DFT results

cleavage of hydrogen from surface-bound AlH₂(CH₃O), with AlH(CH₃O) and H both staying adsorbed, on Al₃Ta(110) terminated by aluminum by harmonic transition-state theory on r2SCAN+rVV10//rev-vdW-DF2 (remark: the same calculation in rev-vdW-DF2 missed its lab check on barriers) => log10 of the forward rate constant in s⁻¹ at 200 °C 6.0, log10 of the forward rate constant in s⁻¹ at 300 °C 7.4, log10 of the forward rate constant in s⁻¹ at 400 °C 8.4, common logarithm of the reaction probability per molecule striking the surface from the gas at 300 °C 0.0
surface reaction IrF₆(ads) + AlH₂(ads) → IrF₅(ads) + AlH₂F(ads) on Ir(111) by harmonic transition-state theory on optB88-vdW//rev-vdW-DF2 (remark: the same calculation in rev-vdW-DF2 missed its lab check on barriers; a bond is so stretched that an adsorbate may be little more than its pieces; a lower path, on which other bonds change too, may exist) => base-10 logarithm of the per-site forward rate constant in s⁻¹ at 200 °C and unit coverages 10.0, base-10 logarithm of the per-site forward rate constant in s⁻¹ at 300 °C and unit coverages 10.4, base-10 logarithm of the per-site forward rate constant in s⁻¹ at 400 °C and unit coverages 10.7, log10 k_b (s⁻¹ per site, unit coverages) at 300 °C -16.3
the reaction COH* → CO* + H* on Si-terminated hexagonal MoSi2(10-11) by harmonic transition-state theory on RPBE//rev-vdW-DF2 => log10 of the forward rate constant in s⁻¹ at 200 °C 5.9, log10 of the forward rate constant in s⁻¹ at 300 °C 7.1, log10 of the forward rate constant in s⁻¹ at 400 °C 8.0, log10 k_b (s⁻¹ per site, unit coverages) at 300 °C -3.4
SiCl₂I* → SiClI* + Cl* on Co/Si-terminated CoSi(100) by harmonic transition-state theory on r2SCAN+rVV10//rev-vdW-DF2 (remark: the same calculation in rev-vdW-DF2 missed its lab check on barriers; the slab's lower magnetic state isn't used) => log10 of the forward rate constant in s⁻¹ at 200 °C 10.5, log10 of the forward rate constant in s⁻¹ at 300 °C 10.9, log10 of the forward rate constant in s⁻¹ at 400 °C 11.2, log10 k_b (s⁻¹ per site, unit coverages) at 300 °C 9.5
AlCl₂F* → AlCl₂* + F* on Al/Ni-terminated NiAl(110) by harmonic transition-state theory on optB88-vdW//rev-vdW-DF2 (remark: the same calculation in rev-vdW-DF2 missed its lab check on barriers) => log10 of the forward rate constant in s⁻¹ at 200 °C 6.1, log10 of the forward rate constant in s⁻¹ at 300 °C 7.4, log10 of the forward rate constant in s⁻¹ at 400 °C 8.3, log10 k_b (s⁻¹ per site, unit coverages) at 300 °C 11.9, common logarithm of the reaction probability per molecule striking the surface from the gas at 300 °C 0.0
reaction COH(a) → CO(a) + H(a) on PtSi(011), Si termination, b < a < c axis convention by harmonic transition-state theory on r2SCAN+rVV10//rev-vdW-DF2 (remark: the same calculation in rev-vdW-DF2 missed its lab check on barriers; the surface itself rearranges) => log10 of the forward rate constant in s⁻¹ at 200 °C 7.7, log10 of the forward rate constant in s⁻¹ at 300 °C 8.6, log10 of the forward rate constant in s⁻¹ at 400 °C 9.2, log10 k_b (s⁻¹ per site, unit coverages) at 300 °C -3.9
the reaction CH3CH2CH3* → CH3CH2CH2* + H* on Ni/Si-terminated NiSi(111) by harmonic transition-state theory on rev-vdW-DF2 (remark: this method missed its lab check on barriers) => log10 of the forward rate constant in s⁻¹ at 200 °C 0.9, log10 of the forward rate constant in s⁻¹ at 300 °C 2.8, log10 of the forward rate constant in s⁻¹ at 400 °C 4.2, log10 k_b (s⁻¹ per site, unit coverages) at 300 °C -4.1, common logarithm of the reaction probability per molecule striking the surface from the gas at 300 °C -9.5
SiI₂(CH₃)₂* → SiI(CH₃)₂* + I* on Mo(110) by harmonic transition-state theory on r2SCAN+rVV10//rev-vdW-DF2 (remark: the same calculation in rev-vdW-DF2 missed its lab check on barriers; it probably has a faster way to split; further bonds break past the saddle) => log10 of the forward rate constant in s⁻¹ at 200 °C 12.2, log10 of the forward rate constant in s⁻¹ at 300 °C 12.2, log10 of the forward rate constant in s⁻¹ at 400 °C 12.3, log10 k_b (s⁻¹ per site, unit coverages) at 300 °C 7.1, common logarithm of the reaction probability per molecule striking the surface from the gas at 300 °C 0.0